DFT results

LDA predicts that monoclinic ordered BiSbS1.5Te0.5Se in Cm, No. 8 (remark: doubtful: the gap is so narrow that the bands may be inverted) has an average electron effective mass of 0.13 m₀.
optB88-vdW predicts that ScIn5Y2N8 in Pm has an average electron effective mass of 0.12 m₀.
PBEsol+D3(BJ) predicts that Mg2CdHg3S6 in Cm has an average electron effective mass of 0.08 m₀.
LDA gives AlIn3O6 in R3 an average electron effective mass of 0.22 m₀.
r²SCAN gives monoclinic ordered Li2Si0.5Ge0.5O3 in Cm, No. 8 an average electron effective mass of 0.57 m₀.
BLYP+D3(BJ) gives cubic AuAgNa6O2 in Fm-3m, No. 225 an average electron effective mass of 0.20 m₀.
GGA-PBE gives cubic TaAlPbBaO6 in F-43m, No. 216 an average electron effective mass of 0.44 m₀.
GGA-PBE predicts that monoclinic ordered YSc0.5Al0.25In0.25N2 in Pm, No. 6 (remark: doubtful) has an average electron effective mass of 0.32 m₀.
LDA predicts that monoclinic ZnCdMg2SO3 in Pm, No. 6 has an average electron effective mass of 0.22 m₀.
LDA gives a two-dimensional crystal of orthorhombic ordered TiNCl0.5Br0.5 in Pmm2, No. 25 (1 ML) an average electron effective mass of 0.17 m₀.
GGA-PBEsol gives monoclinic RbGeCl3 in P2_1/m, No. 11 an average electron effective mass of 0.99 m₀.
rev-vdW-DF2 gives a two-dimensional crystal of trigonal PtS2 in P-3m1, No. 164 (1 ML) an average electron effective mass of 0.39 m₀.